Q: What does r2SCAN+rVV10 give for an antipolar Pbca Hf0.5Zr0.5O2 (100) slab in vacuum (6 cation layers) (indexed on a 10.0 × 5.2 × 5.1 Å cell, Hf and Zr in alternate planes, 1×2 cell, bare) (remark: not checked against measurements)?
A: The average surface M–O_2c bond length is 1.98 angstrom, the average Bader charge of 2-fold coordinated surface O is -1.23 e, the average surface M–O_4c bond length is 2.22 angstrom and the average Bader charge of 4-fold coordinated surface O is -1.37 e.